Calculations on a neutral Pt interstitial in MgSc2Pt2 (P4/mbm) (30-atom cell, from the pure elements) with optPBE-vdW (remark: doubtful: it includes the strain energy of another functional's geometry) yield a defect formation enthalpy ΔHf of 0.01 eV.